First-principles data

With r2SCAN+rVV10, we obtain for the etch step (*O)2HfF2 + HF(g) → (*O)HfF3 + *OH (HF breaking the Hf-O back bond; once the site has reacted with 1 HF; Hf in place of the reacting Si atom; the site also has a dative bond to *OH) on α-cristobalite SiO2(101) with 4.9 single silanols per nm² (1.63 nm² cell) (remark: the saddle covers only part of the step) a Δμ_⊥ per cell (initial surface → TS, outward positive) of -0.04 e Å. Calculations on the etch step (*Si)3SiF + MeOH(g) → (*Si)3Si(OCH3) + HF(g) (MeOH replacing F) on F/Si(111) at a coverage of one F on every top-layer Si atom (1.15 nm² cell) with r2SCAN+rVV10 yield a Δμ_⊥ per cell (initial surface → TS, outward positive) of 0.64 e Å, a Hirshfeld atomic charge q(Si) of the reacting atom at the TS of 0.18 e, a Hirshfeld atomic charge q(F) of the reacting atom at the TS of -0.22 e, a Hirshfeld atomic charge q(O) of the reacting atom at the TS of -0.10 e, a Hirshfeld atomic charge q(H) of the reacting atom at the TS of 0.14 e and a post-reaction outward dipole of the simulation cell minus that of the pre-reaction surface (any gas-phase product excluded) of 0.33 e Å.